Q: What does TPSS give for a substitutional N impurity at the O site (site 2 of 8) in ordered Cd0.5Zn0.5O (P3m1) (12.5% N doping) (remark: doubtful: the moment doesn't fit the electron count, so bands are partly filled on this k-mesh)?
A: The total magnetic moment per cell is 0.745 μ_B and the maximum site-projected spin moment is 0.422 μ_B.

Task: estimate the PBE result for ordered ZnS0.5Se0.5 (R3m).
Answer: lattice parameter along the a axis 3.947 angstrom, lattice parameter c 19.36 angstrom, ρ 4.611 g/cm^3, mean nearest-neighbour distance 2.387 angstrom and shortest interatomic contact 2.353 angstrom